Computed values

[DFT-PBEsol] HfCo, (110) film, about 9 Å thick, with Ga for the outermost Hf: shortest interatomic distance between a substituted site and the remainder of the film = 2.599 angstrom